With ωB97X-D3(BJ), we obtain for gaseous MnCl(CO)5 (name: pentacarbonylchloromanganese) a largest angle subtended at Mn by C and Cl of 180 degrees.